[rev-vdW-DF2//r2SCAN+rVV10] a-SiO2 slab with 4.1 surface OH per nm², tetrakis(dimethylamido)hafnium adsorbed on a full inhibitor layer of bis(dimethylamino)dimethylsilane (bound by SiMe2(NMe2)2 + H* → SiC4H12N* + C2H7N; 2.1 per nm²), less one molecule per cell,, A = 1.45 nm² per cell (remark: not checked against measurements; one patch of a glass that a learned potential made; the reference layer relaxed to a lower form; the slab has a lower form): molecular E_ads, negative for exothermic adsorption = -0.68 eV
[DD-r2SCAN] c-silicon, Se on a lattice site, spin-polarized, total moment 0 μB at charge state +2 and 1 μB at charge state +1: ΔQ (+2/+1) = 0.42 amu^½ Å, peak atomic displacement for the +2/+1 charge-state pair = 0.02 Å
[r2SCAN ΔSCF on r2SCAN+rVV10 geometries] clean Ge(100)-p(2×2) surface with asymmetric dimers, O atom (bonded to 2 Ge of the surface) of reacted O2 (split into 2 × O (on Ge)), surface coverage 0.78 nm⁻² (remark: other products may be lower): O 1s XPS binding energy referred to the vacuum level of the surface before adsorption and calibrated to a single measured peak = 534.55 eV
[LAK on r2SCAN geometries] amorphous InGaZnO4 of low density (5.53 g/cm³), O atom (bonded to 1 In, 2 Ga and 1 Zn; 3.40 Å from the defect) at an O vacancy (charge +2; the missing O was bonded to 2 In, 1 Ga and 1 Zn; nearest metals Ga at 2.2 Å, In at 2.3 Å, In at 2.6 Å, Zn at 3.7 Å and Zn at 3.7 Å) (remark: such values missed their lab check; a learned potential made the glass; includes a lasting rearrangement of the glass): ¹⁷O quadrupole coupling C_Q (eQV_zz/h) = -3.71 MHz
[r2SCAN on r2SCAN+rVV10 geometries] hydroxylated monoclinic HfO2(-111), with 2.3 terminal OH and 2.3 bridging OH per nm², surface Hf atom (bonded to 6 O, and to I of the adsorbate; 1.8 Å below the adsorbate-free surface's top heavy atom; one of 3 alike) beside reacted HfI4 (split into HfI3 (on Hf and O) and I (on Hf)), coverage 0.76 per nm² (remark: other products may be lower): ground-state QTAIM charge of Hf = 2.61 e, atoms-in-molecules (AIM) charge on Hf with the core vacancy present and its charge counted = 2.71 e, CLS_max − CLS_min for Hf 4f7/2 over like atoms (initial state) = 0.21 eV
[transition-state theory on rev-vdW-DF2//r2SCAN+rVV10] a-Al2O3 slab with 7.2 surface OH per nm², reaction [C4H10O3P]* + Mo(PhEt)2 → [C4H10O3P]Mo(PhEt)* + PhEt (Mo(PhEt)2 = bis(ethylbenzene)molybdenum) at a full inhibitor layer of butylphosphonic acid (bound by BuPO3H2 + OH* → PC4H10O3* + H2O; 5.4 per nm²), less one molecule per cell,, 1.11 nm² periodic slab, gas held at 10 Pa (remark: not checked against measurements; crowded by its periodic images; from a constrained structure, not a true saddle; one patch of a glass that a learned potential made; the products lie above the transition state; the reference layer relaxed to a lower form; the separated products may be too high; the slab has a lower form; with estimated vibrations): log10 of the site-normalised net rate (s⁻¹) at 150 °C, parallel reactions not considered = -25.4, log10 of the site-normalised net rate (s⁻¹) at 250 °C, parallel reactions not considered = -20.7, log10 of the site-normalised net rate (s⁻¹) at 350 °C, parallel reactions not considered = -17.6
[r2SCAN] TiSi2 (Cmcm), free-standing 0.46 nm thick (110) film, 8 atomic layers, both faces Si-terminated and cut 0.40 Å above the next Si layer, 300 K, current along [001] (remark: not checked against measurements): ballistic conductance per unit width = 4.20 G₀/nm, ballistic Landauer conductance per cross-sectional area G/A = 0.715 ×10¹⁵ S/m², specific ballistic conductance (G/A) divided by its bulk value = 1.91, CRTA conductivity divided by the bulk value at identical τ = 1.45
[r2SCAN] interstitial H at the (10 -6 -4 1)/(8 -6 -2 -9) asymmetric grain boundary (70°) of hcp Ru, site 3 of 112, sorted from most to least stable with an ML potential, 0.99 solute atoms nm⁻²: minimum H-Ru distance = 1.83 Å, H solute Bader net charge = -0.21 e, Voronoi volume of the hydrogen solute atom = 10.1 Å³
[LAK + Boltzmann transport with a constant mean free path] B19 MoIr (Pmma), r2SCAN structure, axes b < a < c (remark: the same calculation in r2SCAN missed its lab check): apparent carrier concentration from the magnitude of the mean Hall coefficient at 295 K = 4.56 ×10²² cm⁻³, Hall mobility per nm of mean free path at 295 K = 1.98 cm²/Vs
[r2SCAN ΔSCF on r2SCAN+rVV10 geometries] gaseous bis(bis(trimethylsilyl)amido)germanium (Ge(hmds)2), C atom (bonded to 3 H and Si; one of 12 alike), molecule in isolation: EB(C 1s) (E_vac = 0, calibrated to one experimental line) = 289.36 eV, carbon 1s core-electron binding energy shift (ΔCEBE) from C bonded to 4 H in gaseous CH4 = -1.49 eV, C 1s CLS in the initial-state approximation, relative to C bonded to 4 H in an isolated CH4 molecule = -0.25 eV, C 1s final-state shift (screening part only) vs. C bonded to 4 H in CH4(g) = -1.24 eV
[ωB97M-V/SMD//B3LYP-D4 with 12 explicit outer waters and a learned potential's vibrations] aqueous conversion of [TiO(C2H5NO2)(H2O)4]²⁺ (octahedral, singlet, ligand bound by 1 carboxyl O, protonated at amine N) to [Ti(C2H5NO2)(OH)2(H2O)3]²⁺ (octahedral, singlet, ligand bound by 1 carboxyl O, protonated at amine N), balanced by liquid water; ligand, in any protonation state: glycinate (remark: not checked against measurements; unsure by about 10 kJ/mol): standard free energy change ΔG° at 25 °C = 4.0 kJ/mol
[PBEsol] NH2/NH-terminated β-Si3N4(0001) (6.0 NH2 nm⁻², 6.0 NH nm⁻²), band of the bend of NH bonded to two Si (the lower in wavenumber of 2 such; one mode per cell) at the reacting site after the step N-H* + SiMe2(NMe2)2 → N-SiMe(NMe2)2* + CH4, in-plane cell area of 1.5 nm² (remark: not checked against measurements; the product may have lower forms): IR intensity per cell with the field normal to the surface = 61 km/mol
[ωB97M-V//PBE0-D3(BJ)] gas-phase reaction BiI → Bi + I (remark: not checked against measurements; spin-orbit coupling is treated only roughly): bond dissociation enthalpy at 298 K = 189.8 kJ/mol, ΔG_rxn at 298 K and 1 bar = 162 kJ/mol, ΔG_rxn at 500 K and 1 bar = 142 kJ/mol, ΔG_rxn at 700 K and 1 bar = 123 kJ/mol
[r2SCAN] zinc-blende GaAs (F-43m), Si on Ga's site next to a vacancy of As, net spin 1 μB at charge +1 and 0 μB at charge 0 (remark: one charge is never the lowest (negative U); such values missed their lab check): spectral width of the emission at T = 0 K (e⁻ capture, initial q = +1) = 0.17 eV
[r2SCAN on r2SCAN+rVV10 geometries] bare Mo(110) surface, surface Mo atom (bonded to 10 Mo, and to Cl of the adsorbate; 0.1 Å above the adsorbate-free surface's top heavy atom; one of 3 alike) beside reacted ClF3 (split into Cl (on Mo) and 3 × F (on Mo)), surface coverage 0.89 nm⁻² (remark: other products may be lower): ground-state QTAIM charge of Mo = 0.16 e, atoms-in-molecules (AIM) charge on Mo with the core vacancy present and its charge counted = -0.27 e
[HSE06 on r2SCAN+rVV10 geometries] NaCl-type AlN with 8.33% B and 8.33% Lu substitution on the cation sublattice, cell and ions relaxed to zero stress, single Al40B4Lu4N48 SQS cell (remark: the same calculation in r2SCAN+rVV10 missed its lab check): relative energy with respect to the wurtzite phase = 319.1 meV per formula unit
[ωB97M-V//ωB97X-D3(BJ)] gas-phase dissociative electron attachment e⁻ + ZrCl3(NEtMe) → ZrCl2(NEtMe)⁻ + Cl (remark: not checked against measurements): thermodynamic threshold energy at 0 K = 4.20 eV
[r2SCAN with HSE06 band edges] t-zirconium oxide, C-for-Zr substitution, best-case growth conditions for incorporation, μ_C = -1.89 eV and μ_Zr = -8.96 eV with the elemental standard states as zero (remark: an unsure finite-size correction; not checked against measurements): E_form at the VBM (q = -4) = 20.22 eV
[r2SCAN+rVV10//rev-vdW-DF2] hydrogenation of hfac* by H2O2* to hfacH* and OOH* on Ir(111), Hhfac: hexafluoroacetylacetone (enol), hfac: hexafluoroacetylacetonate (remark: the same calculation in rev-vdW-DF2 missed its lab check; a lower minimum lies just before the saddle; the top lies below the separated reactants or products): transition-state energy relative to the separately adsorbed reactants = -0.01 eV
[RPBE] adsorbed Co monomer on clean NiSi(010) (Miller indices referred to the Pnma cell with shortest edge b), surface reaction allowed (remark: the same calculation in r2SCAN+rVV10 missed its lab check; it reacts with the surface, and a lower structure may well be missing; the thin slab distorts; the surface is metastable, as it has a lower form): binding energy relative to the free atom (positive = bound) = 4.62 eV